First-principles data

The (001) face of uranium cobalt arsenide (UCoAs2) (space group No. 129) (terminated by 2 As, with U beneath) was studied in r²SCAN, where its WF equals 5.3 eV.

The (010) face of Zr-Au-Zn-Sn compound ZrAuZnSn (space group No. 47) (ZrZn-terminated, with AuSn beneath) was studied in r²SCAN, where its WF equals 3.7 eV.

Within r²SCAN, L10 MnGa (100) (terminated by a half-occupied layer of Mn, with Ga beneath) is found to have a WF of 4.0 eV.

Within r2SCAN+rVV10, the (0001) face of yttrium rhodium antimonide (Y6RhSb2) (space group No. 189) (Y3Sb2-terminated, with Y3Rh beneath) is found to have a WF of 3.3 eV.